crystal	space group	theory	remark	result
CaVSe₃	Pnma	PBEsol	-	volume 21 Å³/atom
PbAs	P3̄m1	r2SCAN	doubtful: it includes the strain energy of another functional's geometry	E_f 0.1 eV/atom